First-principles data

- AsF5K2 (I4mm): GGA-PBEsol bulk modulus 20 GPa
- AgBaOS (Pmmm): r²SCAN-L (remark: doubtful: the cell and its end members may not have kept one structure) energy of mixing from BaAgO2 and BaAgS2 in the P4/mmm structure 179.5 meV/atom
- CrMgO6Sr2 (I4/m): WC (remark: doubtful) electron effective mass 0.89 m_e
- Hg2As3P (Pc): GGA-PBEsol shear modulus (Hill average) 23.32 GPa, Young's modulus (Hill average) 61.03 GPa, highest zone-centre vibration of the computed cell 347.4 cm⁻¹, energy of mixing from HgP2 and HgAs2 in the Pna21 structure 18.72 meV/atom, Poisson's ratio (Hill average) 0.308, longitudinal speed of sound in a polycrystal 3.462 km/s
- AlAuHf (F-43m): GGA-PBEsol calculated smallest direct gap 0.676 eV
- AsBrMgSe2 (C2/m): PET-OMat-S (machine-learned potential) bulk modulus 19 GPa
- As2BGa2InP2 (Cm): PET-OMat-S (machine-learned potential) shear modulus (Hill average) 42.71 GPa, Young's modulus (Hill average) 106.8 GPa, highest zone-centre vibration of the computed cell 598.7 cm⁻¹, energy of mixing from InGa2BAs4 and InGa2BP4 in the Cm structure -2.899 meV/atom, Poisson's ratio (Hill average) 0.250, Vickers hardness (empirical estimate) 6.450 GPa
- BeTe2Zn (P-4m2), uniaxially strained by +0.75% along [001]: GGA-PBEsol energy relative to the unstrained cell 0.201 meV/atom, uniaxial stress, positive in tension 0.436 GPa
- In (I4/mmm): GGA-PBEsol density of states within about 0.2 eV of the Fermi level 0.419 states/eV per atom, mean Fermi velocity 15.87 10⁵ m/s
- Mo3S5Se (P3m1): optPBE-vdW hole mass (harmonic mean over directions) 1.061 m_e
- BaBiO2I (Cmcm): HSE formation energy -1.9 eV/atom
- Ta4Cr3 (P6/mmm), +2.4% uniaxial strain along [0001]: r²SCAN volume 16 Å³/atom